DFT results

* otherwise bare GaN(10-10), reaction H* + H* → H2(g) (recombinative desorption) at two top atoms that surface each other across a trough (Ga-H and N-H), 1.32 nm² cell: rev-vdW-DF2//r2SCAN+rVV10 (remark: not checked against measurements) reaction energy (to the separated products) 1.29 eV, reaction energy (to the adsorbed products, before desorption) 1.18 eV, desorption energy of the gaseous product 0.11 eV
* clean W(110), reaction [S]* + Zr(NMe2)4 → NMe2* + [S]Zr(NMe2)3* (Zr(NMe2)4 = tetrakis(dimethylamido)zirconium) at a full inhibitor layer of butanethiol (bound by BuSH → C4H9* + S* + ½ H2; 2.7 per nm²), 1.48 nm² cell: r2SCAN+rVV10 (remark: not checked against measurements) reaction energy (from the separated reactants to the adsorbed products) -0.31 eV, reaction energy (from the separated reactants to the separated products) 4.25 eV
* Ge(001)-(2×1):H at an in-plane strain of −3.0%, reaction H* + H* → H2(g) (recombinative desorption; both atoms leave one Ge atom) with both atoms from the first of two neighbouring top atoms that aren't dimerised (GeH-H and GeH-H), 2.41 nm² cell: ωB97M-V//r2SCAN+rVV10 with a CCSD(T) cluster correction (remark: not checked against measurements) reaction energy (to the separated products) 1.09 eV, reaction energy (to the adsorbed products, before desorption) 1.25 eV
* a-SiN:H with 20 at.% H (Si44N62H26 model), reaction Si-H + HF → Si-F + H2 of one molecule with one Si-H bond, at one 1.48 Å bond picked for a low transition state, with the attacked Si bonded to H at 1.48, N at 1.69, N at 1.72 and N at 1.78 Å, and the leaving H to 1 Si: r2SCAN+rVV10 (remark: this method missed its lab check on reaction energies; the glass is a bond-switching model) reaction energy (from the free gas and the empty glass, with the by-product removed to the gas, negative if favourable) -1.57 eV
* bond scission of adsorbed CH2C(O)CCO that gives CHC(O)CCO* and H* on iridium (211): RPBE//rev-vdW-DF2 (remark: not checked against measurements) reaction energy (each species adsorbed separately) -0.21 eV
* NH2/NH3-terminated AlN(0001), with NH2 on 3/4 and NH3 on 1/4 of the topmost Al atoms, reaction N-H* + RuCp2 → N-Ru(C5H5)* + CpH (RuCp2 = bis(cyclopentadienyl)ruthenium), 1.00 nm² cell: HSE06-D3(BJ)//r2SCAN+rVV10 (remark: not checked against measurements; the gaseous product is hardly bound there; the polar slab has an unscreened field) reaction energy (from the separated reactants to the adsorbed products) 3.14 eV
* NiCl2* dissociation to NiCl* + Cl* on the NiAl(110) surface exposing both Al and Ni: r2SCAN+rVV10//rev-vdW-DF2 (remark: this method puts whole depositions too far uphill) reaction energy (each species adsorbed separately) 0.11 eV
* a-SiO2 (4.1 OH/nm²), reaction Mo(CO)6 → Mo(CO)5* + CO at a full inhibitor layer of butyltrihydroxysilane (bound by Si(nBu)(OH)3 + H* → SiC4H11O2* + H2O; 2.8 per nm²), less one molecule per cell,, 1.45 nm² cell: HSE06-D3(BJ)//r2SCAN+rVV10 (remark: not checked against measurements; one patch of a glass that a learned potential made; the slab has a lower form) reaction energy (from the separated reactants to the adsorbed products) 0.31 eV